Computed values

[LAK] orthorhombic YPd (Cmcm) (remark: not checked against measurements): combined area of the spin-up and spin-down Fermi surfaces = 24.6 Å⁻², mean Fermi velocity vF = 5.77 ×10⁵ m/s, density of states at the Fermi level = 0.643 states/(eV atom)